DFT results

TaNi4 [I4/m]
functional: hybrid DFT (HSE06)
ΔEf: -0.15 eV atom⁻¹

RbZnP [P63/mmc]
functional: WC
ΔEf: -0.43 eV atom⁻¹

Ti4AlC2Se [P-6m2]
functional: hybrid DFT (HSE06)
ΔEf: -1.02 eV atom⁻¹

Pb4PtS4Se [R-3m]
functional: hybrid DFT (HSE06)
ΔEf: -0.37 eV atom⁻¹

Ag2CdSnSe3S [Pm]
functional: PET-OMAD-S (machine-learned potential)
ΔEf: -0.24 eV atom⁻¹

NiCN2 (nickel carbodiimide) [P-6m2]
functional: DFT (LDA)
remark: doubtful: it includes the strain energy of another functional's geometry
ΔEf: 0.07 eV atom⁻¹

Ag2TeF6 [P-31m]
functional: hybrid DFT (HSE06)
ΔEf: -1.64 eV atom⁻¹

NbMn [Pm-3m]
functional: hybrid DFT (HSE06)
ΔEf: 0.52 eV atom⁻¹

In2NP [R3m]
functional: r²SCAN+SOC
ΔEf: -0.05 eV atom⁻¹

Ag4Co [I4/m]
functional: SevenNet-l3i5 (machine-learned potential)
ΔEf: 0.28 eV atom⁻¹

BeHg4Se5 [I-4]
functional: hybrid DFT (HSE06)
ΔEf: -0.42 eV atom⁻¹

LaAuGa2Al4 [P4/mmm]
functional: hybrid DFT (HSE06)
ΔEf: -0.54 eV atom⁻¹

TiCd2 [P4/nmm]
functional: hybrid DFT (HSE06)
remark: doubtful: it includes the strain energy of another functional's geometry
ΔEf: -0.02 eV atom⁻¹

CaB2SiO6 [R-3]
functional: hybrid DFT (HSE06)
ΔEf: -2.79 eV atom⁻¹

TiRuAl2 [Fm-3m]
functional: N12
ΔEf: -0.46 eV atom⁻¹

ordered Ba0.25Sr0.75CuSb [C2/m]
functional: DFT (LDA)
remark: doubtful: it includes the strain energy of another functional's geometry
ΔEf: -0.70 eV atom⁻¹

Mg4PdAl [I422]
functional: rMS-RPBEl
ΔEf: -0.31 eV atom⁻¹

Ti2SnN [R3m]
functional: OFR2
ΔEf: -1.18 eV atom⁻¹

RaPdO3 [P63mc]
functional: DFT (r2SCAN)
ΔEf: -1.61 eV atom⁻¹

Sn3H12GaN [R3m]
functional: r²SCAN+D3(BJ)
ΔEf: 0.22 eV atom⁻¹

Zr3In2Si [P4/mmm]
functional: DFT (PBEsol)
ΔEf: -0.47 eV atom⁻¹

Hf2NiGa [P4/mmm]
functional: DFT (PBEsol)
ΔEf: -0.41 eV atom⁻¹

ordered W0.5Mo0.5 [P21/m]
functional: AM05
ΔEf: 0.00 eV atom⁻¹

GaTaO4 (gallium tantalate) [F-43m]
functional: DFT (r2SCAN)
ΔEf: -2.53 eV atom⁻¹